Calculated properties

| Compound | Symmetry | Theory | Elastic Debye temperature [K] |
|---|---|---|---|
| MgHgGe<sub>2</sub>As<sub>4</sub> | #82 | r2SCAN | 265.1 |